Calculated properties

Task: estimate the hybrid DFT (HSE06) result for BiLu$_3$Sb$_2$O$_6$ in C2/m (remark: doubtful: the k-mesh, or the interpolation on it, may be too coarse).
Answer: density of electronic states g(E) within roughly 0.4 eV on either side of the Fermi level 0.158 states/eV per atom and mixing enthalpy with respect to R-3m LuBiO$_2$ and R-3m LuSbO$_2$ -2.453 meV atom⁻¹

Task: estimate the DFT (r2SCAN) result for Hf3V3C2N4 in P3m1 (on the lattice of Ti3V3C2N4).
Answer: density of electronic states g(E) within roughly 0.4 eV on either side of the Fermi level 0.399 states/eV per atom

Task: estimate the DFT (LDA) result for FeRuSi2 in P4/mmm (remark: doubtful: the average over energy may be far from the value at the Fermi level itself, and can even change the other way).
Answer: density of electronic states g(E) within roughly 0.4 eV on either side of the Fermi level 0.299 states/eV per atom

Q: What does DFT (r2SCAN) give for Pt$_2$MnMg in Pmmm (+2.25% uniaxial strain along [110])?
A: The density of electronic states g(E) within roughly 0.4 eV on either side of the Fermi level is 0.274 states/eV per atom, the highest zone-center phonon frequency of the computed cell is 300.1 cm-1, the maximum site-projected spin moment is 4.222 μ_B and the σ$_{uniaxial}$ (tensile > 0) is 3.020 GPa.

Q: What does DFT (r2SCAN) give for ScZn2 in Imma (on the lattice of TmZn2)?
A: The density of electronic states g(E) within roughly 0.4 eV on either side of the Fermi level is 0.659 states/eV per atom and the highest zone-center phonon frequency of the computed cell is 192.4 cm-1.

Task: estimate the DFT (LDA) result for GaNi$_3$ in Pm-3m.
Answer: density of electronic states g(E) within roughly 0.4 eV on either side of the Fermi level 1.194 states/eV per atom and maximum site-projected spin moment 0.000 μ_B

Q: What does hybrid DFT (HSE06) give for Zn$_3$Ru$_6$TaZr$_2$ in Cmmm?
A: The density of electronic states g(E) within roughly 0.4 eV on either side of the Fermi level is 0.476 states/eV per atom.

Task: estimate the HISS result for Zn$_3$Pd$_3$ScMg$_5$ in Imm2.
Answer: density of electronic states g(E) within roughly 0.4 eV on either side of the Fermi level 0.306 states/eV per atom

Q: What does mBEEF give for Co$_2$LaSi$_2$ in Fmmm?
A: The density of electronic states g(E) within roughly 0.4 eV on either side of the Fermi level is 0.621 states/eV per atom.

Q: What does WC give for Pb$_6$S$_5$ in C2/m (-1% biaxial strain in the (001) plane)?
A: The density of electronic states g(E) within roughly 0.4 eV on either side of the Fermi level is 0.194 states/eV per atom.

Task: estimate the DFT (LDA) result for PbCu$_2$SeTe$_2$ in Cmc2$_1$.
Answer: density of electronic states g(E) within roughly 0.4 eV on either side of the Fermi level 0.649 states/eV per atom

Task: estimate the DFT-PBEsol result for Ta2Mo4C3N3 in P3m1.
Answer: density of electronic states g(E) within roughly 0.4 eV on either side of the Fermi level 0.381 states/eV per atom, Voigt–Reuss–Hill shear modulus 182.8 GPa, E$_{Hill}$ 469.1 GPa, C11 627.7 GPa, C12 243.8 GPa and C13 209.6 GPa